Calculated properties

Compound & Space group & Method & net magnetic moment μ [Bohr magnetons per atom] \\
\hline
LiHf2N3 & C2/m & r2SCAN meta-GGA & 0.00 \\